Computed values

We ran DFT-LDA on Sn5C4Ge (R3m) (biaxially strained by -1.5% in the (0001) plane) and found that its density of states within about 0.2 eV of the Fermi level is 0.226 states/eV per atom. We ran vdW-DF-cx on SnSeTe (P63mc) and found that its formation energy is -0.12 eV per atom.